Computed values

formula, space group, method, volume [Å³/atom]
BaK₂HfSe₃S, P1, PBEsol, 31.9